1. cubic Li2PdSb (F-43m, No. 216), neutral Pd-site vacancy, relative to the pure elements, supercell of 32 atoms: PET-OMAD-S (machine-learned potential) defect formation energy 1.35 eV
2. cubic Rb2NaRuF6 (Fm-3m, No. 225), neutral F self-interstitial, relative to the pure elements, supercell of 30 atoms: PBEsol defect formation energy -1.31 eV
3. cubic HfFeCo4 (F-43m, No. 216), neutral Co-on-Hf antisite, relative to the pure elements, supercell of 24 atoms: PBEsol defect formation energy 2.42 eV
4. orthorhombic VAu6Cu (Pmmm, No. 47), neutral vanadium-on-Cu antisite, relative to the pure elements, supercell of 32 atoms: PBEsol defect formation energy 0.69 eV